With RPBE on rescaled rev-vdW-DF2 geometries, we obtain for Ag_Ti defect at a depth of 4.2 Å in Si-terminated C49-TiSi2(021) (a < c < b axis convention) (remark: the same calculation in rev-vdW-DF2 missed its lab check on pure metals; the real surface would probably be partly covered by its own adatoms) a substitution energy of Ag for Ti relative to bulk Ag and bulk Ti of 4.25 eV and an impurity segregation energy, E(this site) − E(same site type 4.5 Å deep) of 0.17 eV.